Crystal	Case	Method	Remark	Electron affinity [eV]
InGa2TeSe2	freestanding sheet, uniaxially strained in-plane by +1%, normal to a shortest lattice vector	LDA	doubtful	4.13
ScAlCl6	freestanding sheet	HSE	-	3.61
TiS2	freestanding sheet, fixed HfS2 cell	GGA-PBEsol	-	5.72
YTeCl	freestanding sheet, fixed BiTeCl cell	GGA-PBEsol	doubtful	4.29